DFT results

Compound & Space group & Functional & Result \\
\hline
fergusonite yttrium niobate & - & DFT (r2SCAN) & G 63 GPa; elastic modulus (E) 166 GPa \\
monoclinic LiLaSe2 & No. 14 & DFT (r2SCAN) & shallow-donor binding energy in the hydrogenic effective-mass approximation 43.4 meV; effective donor Bohr radius aD 9.3 Å; static dielectric constant for point-charge screening 18.0 \\